Calculated properties

Within r²SCAN+rVV10, trigonal In2 S1 Se1 (space group P3m1, trigonal) is found to have an exfoliation energy per unit area of 8.9 meV/Å², a per-atom exfoliation energy of 31 meV per atom, an exfoliation energy for a more favorable stacking order of 15.7 meV/Å² and an electrostatic potential step across the monolayer of 0.36 eV.
Within r²SCAN+rVV10, trigonal Ce1 Ga2 Gd1 I2 (space group P3m1, trigonal) is found to have an exfoliation energy per unit area of 14.3 meV/Å², a per-atom exfoliation energy of 37 meV per atom, an electrostatic potential step across the monolayer of 0.02 eV and a layer thickness between outermost atomic planes of 8.27 angstrom.
Within r²SCAN+rVV10, monoclinic Nb1 Te6 Zr2 (space group C2/m, monoclinic) is found to have an exfoliation energy per unit area of 20.1 meV/Å², a per-atom exfoliation energy of 87 meV per atom, an exfoliation energy for a more favorable stacking order of 23.5 meV/Å², a monolayer density of states at the Fermi level of 0.40 per eV per atom and a work function of the layer of 4.92 eV.
Within r²SCAN+rVV10, Yb(OH)2Cl (space group Pnma) is found to have an exfoliation energy per unit area of 50.5 meV/Å², a per-atom exfoliation energy of 91 meV per atom, a monolayer IP of 7.54 eV and a monolayer electron affinity of 6.84 eV.
Within r²SCAN+rVV10, trigonal Br8 Nb3 (space group P-3m1, trigonal) is found to have an exfoliation energy per unit area of 16.4 meV/Å², a per-atom exfoliation energy of 65 meV per atom, an exfoliation energy for a more favorable stacking order of 16.6 meV/Å² and an electrostatic potential step across the monolayer of 0.05 eV.
rhombohedral Ba2 Cu1 Ni1 (space group R3m, rhombohedral) was studied in r²SCAN+rVV10, where its exfoliation energy per unit area equals 37.3 meV/Å², its per-atom exfoliation energy equals 150 meV per atom, its monolayer density of states at the Fermi level equals 0.86 per eV per atom, its work function of the layer equals 2.66 eV and its net magnetic moment of the monolayer equals 0.73 μB per formula unit.
Within r²SCAN+rVV10, trigonal B2 F8 Sr1 (space group P-3m1, trigonal) is found to have an exfoliation energy per unit area of 26.2 meV/Å², a per-atom exfoliation energy of 69 meV per atom, a monolayer IP of 10.62 eV, a monolayer electron affinity of 2.13 eV and a layer thickness between outermost atomic planes of 6.12 angstrom.
hexagonal S2 Ta1 (space group P63/mmc, hexagonal) (layer: kind 2 of 2) was studied in r²SCAN+rVV10, where its exfoliation energy per unit area equals 24.2 meV/Å², its per-atom exfoliation energy equals 78 meV per atom and its monolayer IP equals 6.13 eV.
Within r²SCAN+rVV10, triclinic P1 Se4 Y1 (space group P-1, triclinic) is found to have an exfoliation energy per unit area of 15.2 meV/Å², a per-atom exfoliation energy of 58 meV per atom, a monolayer IP of 6.29 eV and a monolayer electron affinity of 4.48 eV.
Within r²SCAN+rVV10, Ba3InN (space group P-1) is found to have an exfoliation energy per unit area of 40.2 meV/Å², a per-atom exfoliation energy of 235 meV per atom, a monolayer density of states at the Fermi level of 0.38 per eV per atom, a work function of the layer of 2.22 eV and a net magnetic moment of the monolayer of 0.53 μB per formula unit.
tetragonal F4 Nb1 (space group I4/mmm, tetragonal) was studied in r²SCAN+rVV10, where its exfoliation energy per unit area equals 27.9 meV/Å², its per-atom exfoliation energy equals 93 meV per atom, its monolayer IP equals 6.22 eV and its monolayer electron affinity equals 4.84 eV.
Within r²SCAN+rVV10, monoclinic Hg1 O8 Pu1 Te2 (space group C2/m, monoclinic) is found to have an exfoliation energy per unit area of 40.4 meV/Å², a per-atom exfoliation energy of 108 meV per atom and a monolayer IP of 5.58 eV.
monoclinic Br6 Ge2 Pb1 (space group C2/m, monoclinic) was studied in r²SCAN+rVV10, where its exfoliation energy per unit area equals 11.5 meV/Å², its per-atom exfoliation energy equals 56 meV per atom and its exfoliation energy for a more favorable stacking order equals 11.9 meV/Å².
orthorhombic Cr1 In1 S3 (space group Cmc21, orthorhombic) was studied in r²SCAN+rVV10, where its exfoliation energy per unit area equals 21.6 meV/Å², its per-atom exfoliation energy equals 50 meV per atom, its electrostatic potential step across the monolayer equals 0.02 eV and its layer thickness between outermost atomic planes equals 6.49 angstrom.
orthorhombic S1 Se3 Sn1 Zr1 (space group Pmn21, orthorhombic) was studied in r²SCAN+rVV10, where its exfoliation energy per unit area equals 16.9 meV/Å², its per-atom exfoliation energy equals 70 meV per atom and its electrostatic potential step across the monolayer equals 0.05 eV.
Within r²SCAN+rVV10, monoclinic Au1 Ba4 Rh1 (space group C2/c, monoclinic) is found to have an exfoliation energy per unit area of 34.6 meV/Å², a per-atom exfoliation energy of 169 meV per atom, a monolayer density of states at the Fermi level of 0.48 per eV per atom, a work function of the layer of 2.38 eV and a layer thickness between outermost atomic planes of 6.77 angstrom.
Within r²SCAN+rVV10, tetragonal I2 La1 O2 Pu1 (space group P4mm, tetragonal) is found to have an exfoliation energy per unit area of 16.6 meV/Å², a per-atom exfoliation energy of 46 meV per atom and an electrostatic potential step across the monolayer of 0.23 eV.
Within r²SCAN+rVV10, monoclinic Au1 Ba6 Pd2 (space group C2/m, monoclinic) is found to have an exfoliation energy per unit area of 32.1 meV/Å², a per-atom exfoliation energy of 199 meV per atom, a monolayer density of states at the Fermi level of 0.86 per eV per atom, a work function of the layer of 2.55 eV and a net magnetic moment of the monolayer of 0.78 μB per formula unit.
Within r²SCAN+rVV10, monoclinic Ag1 P3 Se6 (space group C2, monoclinic) is found to have an exfoliation energy per unit area of 17.5 meV/Å², a per-atom exfoliation energy of 62 meV per atom, a monolayer IP of 5.56 eV and a monolayer electron affinity of 4.02 eV.
Within r²SCAN+rVV10, orthorhombic Ir1 La1 Sr2 (space group Amm2, orthorhombic) is found to have an exfoliation energy per unit area of 48.9 meV/Å², a per-atom exfoliation energy of 205 meV per atom, a monolayer density of states at the Fermi level of 0.61 per eV per atom, an electrostatic potential step across the monolayer of 0.11 eV and a layer thickness between outermost atomic planes of 5.56 angstrom.
Within r²SCAN+rVV10, hexagonal S1 Sn1 (space group P63mc, hexagonal) is found to have an exfoliation energy per unit area of 19.3 meV/Å², a per-atom exfoliation energy of 120 meV per atom, an electrostatic potential step across the monolayer of 1.00 eV and a layer thickness between outermost atomic planes of 1.45 angstrom.
Within r²SCAN+rVV10, orthorhombic Gd1 I1 Se1 (space group Pmmn, orthorhombic) is found to have an exfoliation energy per unit area of 12.2 meV/Å², a per-atom exfoliation energy of 50 meV per atom and a monolayer IP of 6.72 eV.
Within r²SCAN+rVV10, rhombohedral Na8 O6 Pa1 (space group R-3, rhombohedral) is found to have an exfoliation energy per unit area of 24.7 meV/Å², a per-atom exfoliation energy of 51 meV per atom, a monolayer density of states at the Fermi level of 0.17 per eV per atom, a work function of the layer of 2.79 eV and a net magnetic moment of the monolayer of 0.48 μB per formula unit.
Within r²SCAN+rVV10, rhombohedral Al1 Te1 (space group R3m, rhombohedral) is found to have an exfoliation energy per unit area of 13.9 meV/Å², a per-atom exfoliation energy of 50 meV per atom and a monolayer IP of 5.58 eV.